compound  symmetry  system  method  remark  result
the reaction Ta(CH3)3(NH)Cl2* + H* → Ta(CH3)2(NH)Cl2* + CH4* on N-terminated ε-TaN(10-11)  -  -  r2SCAN+rVV10//rev-vdW-DF2  the same calculation in rev-vdW-DF2 missed its lab check; the path may rise further; a lower path, on which other bonds change too, may exist; only an estimate, as no saddle converged  energy barrier measured from the isolated adsorbed reactants 1.90 eV
hydroxylated (1-102) surface of α-Al2O3, with terminal and bridging OH at 4.1 and 4.1 nm⁻² respectively  -  etch step *Al + *OH + HF(g) + NH3(g) → *Al-F + H2O(g) + NH3(g) (HF turning OH into H2O, with NH3 as the proton's relay), 1.22 nm² cell  HSE06-D3(BJ)//r2SCAN+rVV10  not checked against measurements; a barrierless path may exist; a higher saddle may lie on the way; the saddle covers only a later part of the step; the saddle covers only part of the step  reverse barrier height measured from the adsorbed product state 0.45 eV
a single Pb adatom on monolayer MoSe2  -  -  transition-state theory on HSE06//r2SCAN+rVV10  the same calculation in r2SCAN+rVV10 missed its lab check on barriers; the prefactor is assumed, and may be tenfold off  single-path hopping rate in the most favourable direction at 25 °C 1.9e+10 s⁻¹; single-path hopping rate in the most favourable direction at 100 °C 7.6e+10 s⁻¹; single-path hopping rate in the most favourable direction at 250 °C 4e+11 s⁻¹
the aqueous cleavage of the Si-O bond of SiF3-OSi(OH)3 (a cluster model of SiO2) by HF2⁻  -  2 further explicit waters, etchant at 1 mol/L, associative path  ωB97M-V/C-PCM//B3LYP-D4  this method missed its lab check; the change with temperature is unreliable  log10 of the Eyring rate constant per bond (s⁻¹) at 80 °C and 1 M etchant 7.7
the intermediate in the aqueous cleavage of the Si-O bond of SiF3-OSi(OH)3 (a cluster model of SiO2) by acid hydrolysis with H3O⁺  -  no further explicit waters, etchant at 1 mol/L, associative path; at this point: adduct  ωB97M-V/SMD//B3LYP-D4  -  bond order (Wiberg) of the Si–O linkage to the departing fragment 0.45; IAO atomic charge at the Si centre 2.10 e; charge of the departing O atom in the intrinsic atomic orbital basis -0.81 e
amorphous In-Ga-O with In:Ga = 1:2  -  O atom (bonded to 2 In and 1 Ga; to 3 In and 1 Ga without the defect; 3.73 Å from the defect) at interstitial H (charge -1; as a hydroxyl; nearest metals Ga at 2.3 Å, In at 2.5 Å, In at 2.5 Å, In at 2.8 Å and Ga at 3.1 Å)  DFT-r2SCAN  such values missed their lab check; a learned potential made the glass; metals trap two of the electrons, and in HSE06 such forms are almost never as stable as charge +1; includes a lasting rearrangement of the glass  ¹⁷O quadrupole coupling constant (C_Q) 4.34 MHz; EFG asymmetry parameter η 0.46
Ti substituting for Sc at the coincidence interface of Al3Sc(111) with Ta-terminated WC-type TaN(0001)  -  one solute atom per 0.87 nm², matched at 1:4 surface cells, rotated by 0°, TaN strained by -1.6% and -1.6%  DFT-PBEsol  the same calculation in r2SCAN missed its lab check; an idealized interface, with no sites tried inside the TaN; the conductor would break within itself first  solute-induced change in the work of separation per solute atom in the Rice-Wang model, solute on the TaN side after fracture (negative = embrittling) 2.86 eV
β-SiC  -  boron–boron complex (B(C)–B(Si)), 3C polytype, charge +1, spin 1/2, about Cs symmetry, nucleus: Si with 3 C at 1.87 to 1.90 Å and 1 B at 1.93 Å, 1.93 Å from the atom with the most spin  DFT-HSE06  probably depends on the cell's size; the isotropic part lacks core polarization  ²⁹Si principal hyperfine coupling constant (smallest in magnitude) 16.6 MHz; median-magnitude eigenvalue of A(²⁹Si) 16.9 MHz; largest-magnitude principal value of the ²⁹Si hyperfine tensor 18.6 MHz
Ru  P63/mmc  cleavage through a sheet of Au on Ru sites in the (0001) plane, 3.95 Au per nm² or 1 per 4 primitive cells of the plane, neutral cell, cut between atomic planes 2.13 Å apart  PBEsol on rescaled r2SCAN geometries  the same calculation in r2SCAN missed its lab check  segregation energy per Au atom from the bulk to the relaxed fracture surface (negative for an embrittler) -1.69 eV; relaxed (W_sep − W_sep,pure)/W_sep,pure -17.6 %
TaN(001)/amorphous Al2O3/TaN(001) with an excess of 4.8 O atoms nm⁻²  -  Al atom (bonded to 4 O at 1.74 to 1.84 Å; 2.0 Å from the defect's centre; 4.0 Å into the amorphous Al2O3 from the electrode's outer plane) at an O vacancy (2.0 Å into the amorphous Al2O3 from the electrode's outer plane) in a stack  PBEsol ΔSCF on r2SCAN geometries  atoms' shifts narrowly missed their lab check; one small model of the interface; the stack has a lower, rebuilt form; includes a wider rearrangement of the stack; the oxide's binding energies are probably too high  Al 2p CEBE (zero at EF, scale calibrated to one measured line) 75.40 eV
amorphous In-Zn-O with In:Zn = 1:2  -  O atom (neighbours Zn at 1.83 Å (which has 4 O), Zn at 1.89 Å (4 O), Zn at 1.95 Å (4 O), Zn at 2.13 Å (5 O)), defect-free, quenched sample 6, 1 eV broadening, energy scale calibrated to ZnO's measured peak  r2SCAN with a full core hole  such values missed their lab check; a learned potential made the glass  oxygen K-edge XAS onset (0.25 Mb cross-section threshold) 532.16 eV; E_centroid (O K-edge XAS, 528–548 eV) 538.85 eV; energy position of peak 1 of 4 in the O K-edge X-ray absorption near-edge structure 534.9 eV; O K-edge XAS peak position (peak 2 of 4) 537.0 eV; O K-edge absorption peak energy (3rd of 4 peaks) 542.6 eV; O K-edge XAS peak position (4th of 4 peaks) 545.4 eV
pristine GaAs(110)  -  etch step (*As)2(*AsF)GaF → the surface without it + GaF(g) (GaF leaving; once the site has reacted with 1 F2), 1.35 nm² cell  rev-vdW-DF2//r2SCAN+rVV10  not checked against measurements; it's only for a move to another site  reaction energy to the adsorbed final state, before desorption 1.09 eV
gas-phase reaction WCl5 + CH3CH2OH → W(CH3CH2O)Cl4 + HCl  -  -  r2SCAN-D4//ωB97X-D3(BJ)  the same calculation in ωB97M-V missed its lab check on activation energies; strong spin-orbit coupling is left out  activation enthalpy ΔH‡ at 298 K for the doublet pathway from isolated reactants -27.0 kJ mol⁻¹
a-InGaZnO4 (low density, 4.75 g/cc)  -  Zn atom (bonded to 4 O; 3.28 Å from the defect) at an O vacancy holding two H (charge 0; as two H on metals; the missing O was bonded to 2 In, 1 Ga and 1 Zn; nearest metals In at 2.0 Å, Ga at 2.3 Å, Zn at 2.6 Å, In at 2.6 Å and Zn at 3.5 Å)  DFT-r2SCAN  not checked against measurements; a learned potential made the glass; includes a lasting rearrangement of the glass; with the core hole its sign may differ  initial-state zinc 1s core-electron binding energy minus its mean value in the film without defects 0.48 eV; initial-state ΔBE(Zn 1s) vs. the same atom without the defect 0.12 eV
one Hf atom replacing an Si atom in the topmost plane of the C54-TiSi2(131) surface terminated by both Si and Ti  -  axes a < b < c  rev-vdW-DF2  this method missed its lab check on pure metals  substitution energy of Hf for Si relative to bulk Hf and bulk Si 1.15 eV; segregation energy E_seg with respect to the same type of site at a depth of 4.6 Å (negative if this site is favoured) -0.05 eV
monoclinic HfO2  P21/c  Zr on Hf's site next to a vacancy of O, charge -2, on the O site with 4 Hf at 2.14 to 2.25 Å, atom: Hf with 6 O at 2.11 to 2.24 Å, 2.0 Å from the defect  HSE06 ΔSCF on r2SCAN geometries  such values missed their lab check, which had only other elements; the ground state's spin is unsure; the frozen core may make Hf's shifts 10 to 20% too large  EB(Hf 4f) − EB(Hf 4f, perfect crystal) -2.17 eV